Calculated properties

a-SiO2 slab with 4.1 surface OH per nm², reaction O-[C8H11O2Si]* + MoO2Cl2 → O-MoOCl2(O[C8H11O2Si])* at a full inhibitor layer of trimethoxy(phenyl)silane (bound by SiPh(OMe)3 + H* → SiC8H11O2* + CH4O; 2.1 per nm²), less one molecule per cell,, 1.45 nm² supercell, gas pressure 10 Pa by transition-state theory on r2SCAN+rVV10 (remark: not checked against measurements; one patch of a glass that a learned potential made; the product can fall back, so it assumes a further step that takes 1 s; the reference layer relaxed to a lower form; the slab has a lower form; with estimated vibrations) → log10 of the net turnover frequency in s⁻¹ at 250 °C, neglecting competing reactions -11.7, log10 of the net turnover frequency in s⁻¹ at 400 °C, neglecting competing reactions -12.2, log10 of the net turnover frequency in s⁻¹ at 550 °C, neglecting competing reactions -12.5